{"compound": "PbZn3Se2Te2", "space_group": "R3m", "method": "HSEsol", "calculated band gap [eV]": 1.05}
{"compound": "BaMgAu", "space_group": "P4/nmm", "method": "r²SCAN", "calculated band gap [eV]": 0.00}